At the r²SCANh level, zinc-blende Si₀.₅Ge₀.₅ (+2.4% shear, axes [001] and [110]) shows a calculated energy gap of 1.07 eV. Experiment gives Si0.5Ge0.5 (alloy, amorphous) an optical gap of 1.45 eV (film, hydrogenated a-Si,Ge:H, about 50 at.% Ge, glow discharge, Tauc plot).